Task: estimate the DFT (LDA) result for α-PbO2 (Pbcn) (remark: doubtful: it relaxed to a cell whose proportions differ from the given one's by over 8%).
Answer: enthalpy of formation -1.08 eV atom⁻¹
In experiments on it, the formation enthalpy is -265.8 kJ/mol (α, 298 K).

Q: What does DFT-PBEsol give for Mg4Ag3In (P4/mmm)?
A: The enthalpy of formation is -0.21 eV atom⁻¹.

Task: estimate the optB88-vdW result for Mg2Co3In (Cmmm) (remark: doubtful: it includes the strain energy of another functional's geometry).
Answer: enthalpy of formation 0.11 eV atom⁻¹

Task: estimate the DFT-HSE06 result for TiSi4C5 (I-4).
Answer: enthalpy of formation -0.21 eV atom⁻¹

Q: What does DFT (LDA) give for NaBeAs (P-6m2)?
A: The enthalpy of formation is -0.38 eV atom⁻¹.

Q: What does PET-OMat-S+D3(BJ) (machine-learned potential) give for Ga2SeS (P1)?
A: The enthalpy of formation is -0.63 eV atom⁻¹.

Q: What does DFT-HSE06 give for CaLaMg4 (Immm)?
A: The enthalpy of formation is -0.06 eV atom⁻¹.

Q: What does PET-MAD-S 1.6 (machine-learned potential) give for Hg6SeSTe4 (C2)?
A: The enthalpy of formation is -0.19 eV atom⁻¹.